formula	system	method	remark	F 1s CLS w.r.t. site-averaged P-bound F in PF₅(g) [eV]
hydroxylated alpha-phase Al₂O₃ (0001) with 15.3 × 10¹⁴ bridging OH groups per cm²	F atom (in F4P; bonded to P; F-P 1.55 Å; one of 2 alike) of reacted PF5 (split into F4HOP (with OH from the slab, with no bond to the surface) and F (on Al)), coverage 0.73 per nm²	PBEsol ΔSCF on r²SCAN+rVV10 geometries	not checked against measurements; other products may be lower	-2.18